Simulation summary

Compound; Case; Theory; Remark; Result
dissociation of adsorbed SiH4 into SiH3* and H* on Si-terminated NiSi2(111) bearing 5.2 CH2CHCH2 per nm²; slab cell with a surface area of 1.15 nm²; rev-vdW-DF2; "this method missed its lab check on clean surfaces' barriers; the surface itself rearranges; the layer has a lower arrangement that the search missed; the search may have missed a lower arrangement of the layer"; "transition-state energy relative to the adsorbed reactant 1.41 eV; reverse activation barrier from the separately adsorbed products 1.94 eV"
the reaction Si2H6* → SiH3SiH2* + H* on Co/Si-terminated CoSi(100) precovered with 2.6 acac per nm²; 1.56 nm² cell, acac: acetylacetonate; r2SCAN+rVV10//rev-vdW-DF2; "the same calculation in rev-vdW-DF2 missed its lab check on clean surfaces' barriers; the surface itself rearranges; the layer rearranges into a higher form than its reference, and a lower one may exist; it may split as it lands; the slab's lower magnetic state isn't used"; transition-state energy relative to the adsorbed reactant 0.07 eV
elementary step Mo(NH2)(PF3)3* → Mo(NH2)(PF3)2* + PF3* on the Mo/N termination of β-Mo2N(001); -; rev-vdW-DF2; "this method missed its lab check; further bonds break past the saddle"; transition-state energy relative to the adsorbed reactant 1.02 eV
the reaction Ni(CH3CH(CH3)NCHCHNC(CH3)CH3)(iPr-dad)* → Ni(iPr-dad)* + CH3CH(CH3)NCHCHNC(CH3)CH3* on Ni(111); iPr-dad: 1,4-diisopropyl-1,4-diazabutadiene; r2SCAN+rVV10//rev-vdW-DF2; "the same calculation in rev-vdW-DF2 missed its lab check; its magnetic state may differ from rev-vdW-DF2's; close to its periodic image, so may depend on the cell's size; the saddle has no imaginary mode on a rigid slab"; transition-state energy relative to the adsorbed reactant 1.28 eV
Si3H8* → SiH3SiH2* + SiH3* on Cl-precovered (6.9 nm⁻²) Ni/Si-terminated NiSi(111); slab cell with a surface area of 1.16 nm²; optB88-vdW//rev-vdW-DF2; "the same calculation in rev-vdW-DF2 missed its lab check on clean surfaces' barriers; an adsorbed state may be short-lived"; transition-state energy relative to the adsorbed reactant 2.17 eV
reaction CoCp(CO)2* → Co(CO)2* + (Cp)* on Si-terminated CoSi2(111) precovered with 8.1 H per nm²; slab cell with a surface area of 1.49 nm²; optB88-vdW//rev-vdW-DF2; "the same calculation in rev-vdW-DF2 missed its lab check on clean surfaces' barriers; the layer has a lower arrangement that the search missed; DFT didn't follow the whole path"; "transition-state energy relative to the adsorbed reactant 0.70 eV; apparent activation barrier, referenced to the gas-phase reactant -0.90 eV"
CH3CH(CH3)NH* → CH3CH(CH3)N* + H* step on a η2-CuAl(001) slab with Al/Cu termination, Miller indices referred to axes b < c < a; -; optB88-vdW//rev-vdW-DF2; the same calculation in rev-vdW-DF2 missed its lab check; transition-state energy relative to the adsorbed reactant 1.48 eV
the reaction Ir(hfac)(CO)2* → Ir(CF3C(O)CC(CF3)O)(CO)2* + H* on Ir(111) precovered with 5.6 NH per nm²; 1.61 nm² cell, hfac: hexafluoroacetylacetonate; r2SCAN+rVV10//rev-vdW-DF2; "the same calculation in rev-vdW-DF2 missed its lab check on clean surfaces' barriers; the layer rearranges into a lower form than its reference; the layer has a lower arrangement that the search missed; the barrier may be too high, as the path starts above the reactants' lowest state; counts from the reactant's rearranged layer; the top may be too high, as its layer is in a higher form than the reactant's; the search may have missed a lower arrangement of the layer"; transition-state energy relative to the adsorbed reactant 1.76 eV
the reaction Rh(acac)(cod)* → Rh(acac)* + cod* on Rh(211) precovered with 11.2 B per nm²; 1.78 nm² cell, acac: acetylacetonate, cod: 1,5-cyclooctadiene; RPBE//rev-vdW-DF2; "the surface itself rearranges; the barrier may be far too high, as the path may not begin at the reactant's lowest pose; DFT didn't follow the whole path; the reactant is unbound in this method, so this means little"; transition-state energy relative to the adsorbed reactant 1.10 eV
NbSi2(10-12) surface reaction N(CH3)2* → CH3NCH2* + H* (Si-terminated slab, 13.7 at./nm² of preadsorbed Si); slab cell with a surface area of 1.53 nm²; RPBE//rev-vdW-DF2; "the surface itself rearranges; the layer rearranges into a higher form than its reference, and a lower one may exist; the layer has a lower arrangement that the search missed"; transition-state energy relative to the adsorbed reactant 1.32 eV
reaction H2* → 2 H* on Ni-terminated δ-Ni2Si(100) (axes b < a < c) precovered with 11.5 H per nm²; slab cell with a surface area of 1.05 nm²; optB88-vdW//rev-vdW-DF2; the same calculation in rev-vdW-DF2 missed its lab check on clean surfaces' barriers; "transition-state energy relative to the adsorbed reactant 0.58 eV; reverse activation barrier from the separately adsorbed products 0.09 eV; apparent activation barrier, referenced to the gas-phase reactant 0.41 eV; change in transition-state energy from the clean surface, with both energies relative to the gas 0.44 eV"
SiCl2F(ads) → SiClF(ads) + Cl(ads) on Ti5Si3(0001) with mixed Si/Ti termination; -; RPBE//rev-vdW-DF2; the program warned about an electronic state; transition-state energy relative to the adsorbed reactant 0.75 eV
reaction Si(CH3)2(N(C(CH3)(NCH(CH3)2))(CH(CH3)2))* → iPr-amd* + Si(CH3)2* on Co(0001); iPr-amd: N,N'-diisopropylacetamidinate; rev-vdW-DF2; this method missed its lab check; transition-state energy relative to the adsorbed reactant 0.67 eV
reaction Hf(CpH)(NH2)Cl2* → Hf(CpH)Cl2* + NH2* on Hf/N-terminated HfN(100); -; optB88-vdW//rev-vdW-DF2; the same calculation in rev-vdW-DF2 missed its lab check; transition-state energy relative to the adsorbed reactant 0.77 eV
reaction Rh(CH2CHCH2)(CO)2* → Rh(CO)2* + CH2CHCH2* on Si-terminated MnP-type RhSi(011) (axes b < a < c) precovered with 20.2 Rh per nm²; slab cell with a surface area of 1.58 nm²; optB88-vdW//rev-vdW-DF2; "the same calculation in rev-vdW-DF2 missed its lab check on clean surfaces' barriers; an adsorbed state may be short-lived; it may split as it lands; the surface itself rearranges"; transition-state energy relative to the adsorbed reactant 0.16 eV
reaction Ru(acac)2(CO)2* → Ru(acac)(CO)2* + acac* on Al-terminated RuAl(100); acac: acetylacetonate; rev-vdW-DF2; "this method missed its lab check; the barrier may be far too high, as the path may not begin at the reactant's lowest pose"; transition-state energy relative to the adsorbed reactant 0.92 eV
reaction IrF* → Ir* + F* on Si-terminated IrSi(011) (axes b < a < c) precovered with 5.1 F per nm²; slab cell with a surface area of 1.57 nm²; rev-vdW-DF2; "this method missed its lab check on clean surfaces' barriers; the surface itself rearranges"; transition-state energy relative to the adsorbed reactant 0.50 eV
reaction Ni(iPr-amd)2* → Ni(iPr-amd)* + iPr-amd* on Al/Ni-terminated NiAl(110) precovered with 4.9 C2H5 per nm²; 1.64 nm² cell, iPr-amd: N,N'-diisopropylacetamidinate; r2SCAN+rVV10//rev-vdW-DF2; "the same calculation in rev-vdW-DF2 missed its lab check on clean surfaces' barriers; the barrier may be too high, as the path starts above the reactants' lowest state"; "transition-state energy relative to the adsorbed reactant 2.98 eV; apparent activation barrier, referenced to the gas-phase reactant 1.98 eV"
H abstraction step Mo(N(CH3)2)4* → Mo(CH3NCH2)(N(CH3)2)3* + H* on molybdenum(321) at a NH precoverage of 10.8 nm⁻²; slab cell with a surface area of 1.67 nm²; r2SCAN+rVV10//rev-vdW-DF2; the same calculation in rev-vdW-DF2 missed its lab check on clean surfaces' barriers; "transition-state energy relative to the adsorbed reactant 0.85 eV; apparent activation barrier, referenced to the gas-phase reactant 0.02 eV"
the reaction SiHCl3* → SiHCl2* + Cl* on Si-terminated TaSi2(10-12) precovered with 7.9 CH3O per nm²; 1.53 nm² cell; r2SCAN+rVV10//rev-vdW-DF2; "the same calculation in rev-vdW-DF2 missed its lab check on clean surfaces' barriers; the surface itself rearranges; the layer rearranges into a lower form than its reference; an adsorbed state may be short-lived; the layer has a lower arrangement that the search missed; counts from the reactant's rearranged layer; the top may be too high, as its layer is in a higher form than the reactant's; the search may have missed a lower arrangement of the layer; may include a further rebuilding of the surface; the barrier may be too low, as DFT didn't follow the whole path"; transition-state energy relative to the adsorbed reactant 1.07 eV
the reaction Si(CH3)3* → Si(CH3)2* + CH3* on Al/Cu-terminated θ-CuAl2(101); -; rev-vdW-DF2; this method missed its lab check; transition-state energy relative to the adsorbed reactant 0.73 eV
cyclo[CH2CH2CH2CH2CH2CH2]* → cyclo[CH2CH2CH2CH2CH2CH]* + H* on Pt(111); -; rev-vdW-DF2; this method missed its lab check; "transition-state energy relative to the adsorbed reactant 0.66 eV; apparent activation barrier, referenced to the gas-phase reactant -0.09 eV"
splitting of surface-bound CH3CH2CH2CH into surface-bound CH3CH2CH2C and one hydrogen adatom on the silicon/titanium-terminated (131) face of C54 TiSi2 (a-axis shortest, c-axis longest); -; r2SCAN+rVV10//rev-vdW-DF2; the same calculation in rev-vdW-DF2 missed its lab check; transition-state energy relative to the adsorbed reactant 0.88 eV
the reaction HCO* → CO* + H* on Si-terminated Mo5Si3(110); -; optB88-vdW//rev-vdW-DF2; the same calculation in rev-vdW-DF2 missed its lab check; transition-state energy relative to the adsorbed reactant 0.77 eV
reaction Ru(CH2CHCHCH2)(PhEt)* → Ru(CH2CHCHCH2)* + PhEt* on Ru(0001) precovered with 7.5 NH per nm²; 1.59 nm² cell, PhEt: ethylbenzene; rev-vdW-DF2; "this method missed its lab check on clean surfaces' barriers; an adsorbate's ring lies on the surface, and has nearly left its metal; the layer has a lower arrangement that the search missed; the saddle has no imaginary mode on a rigid slab; the top lies below the separated reactants or products"; transition-state energy relative to the adsorbed reactant -0.03 eV
the reaction AlCl3* → AlCl2* + Cl* on Al-terminated Al3Ti(110) precovered with 17.1 Al per nm²; 1.4 nm² cell; RPBE//rev-vdW-DF2; the surface itself rearranges; transition-state energy relative to the adsorbed reactant 0.12 eV
reaction Pt(CH3)3(Cp)* → Pt(CH3)3* + (Cp)* on Si-terminated PtSi(011) (axes b < a < c) precovered with 5.7 Cl per nm²; slab cell with a surface area of 1.58 nm²; rev-vdW-DF2; "this method missed its lab check on clean surfaces' barriers; the surface itself rearranges; the layer rearranges into a higher form than its reference, and a lower one may exist; DFT didn't follow the whole path"; "transition-state energy relative to the adsorbed reactant 1.09 eV; apparent activation barrier, referenced to the gas-phase reactant 0.66 eV"
the reaction SiHCl3* → SiCl3* + H* on Si-terminated Mo3Si(110) precovered with 3.7 PF3 per nm²; 1.35 nm² cell; optB88-vdW//rev-vdW-DF2; the same calculation in rev-vdW-DF2 missed its lab check on clean surfaces' barriers; transition-state energy relative to the adsorbed reactant 0.50 eV
CH3* → CH2* + H* on RhAl(110), Al/Rh termination, 7.9 CH3 per nm² precoverage; slab cell with a surface area of 1.01 nm²; optB88-vdW//rev-vdW-DF2; the same calculation in rev-vdW-DF2 missed its lab check on clean surfaces' barriers; "transition-state energy relative to the adsorbed reactant 0.89 eV; reverse activation barrier from the separately adsorbed products 0.53 eV; change in transition-state energy from the clean surface, with both energies relative to the gas 1.20 eV"
elementary step CHCHCHC* + * → CCHCHC* + H* on Ni2Al3(10-11) with Al termination; -; RPBE//rev-vdW-DF2; -; transition-state energy relative to the adsorbed reactant 1.77 eV
the reaction Ta(CH2)(CH3)* → Ta(CH3)* + CH2* on N-terminated ε-TaN(10-11); -; r2SCAN+rVV10//rev-vdW-DF2; the same calculation in rev-vdW-DF2 missed its lab check; transition-state energy relative to the adsorbed reactant 0.65 eV
SiBr3N(CH3)2* dissociating to N(CH3)2* + SiBr3* on Mo/Si-terminated tetragonal MoSi2 (110); -; RPBE//rev-vdW-DF2; "an adsorbate has partly split; only an estimate, as no saddle converged"; transition-state energy relative to the adsorbed reactant 1.11 eV